Calculated properties

| Formula | Space group | Case | Functional | Third- to second-order force ratio F_3/F_2 in percent at classical thermal displacements | Percentage contribution of four-phonon processes to the scattering of heat-carrying phonons | Percent of lattice heat conduction due to interband phonon tunneling |
|---|---|---|---|---|---|---|
| spinel cadmium dichromium tetraoxide | Fd-3m, #227 | temp. 300 K | r²SCAN+U | 14 | 3 | 3 |